{"formula": "trigonal ordered ZnSe0.25Te0.75", "sg": "P3m1", "case": "neutral native Zn interstitial, supercell size: 32 atoms", "xc": "r²SCAN", "largest shift of a host atom [Å]": 0.188}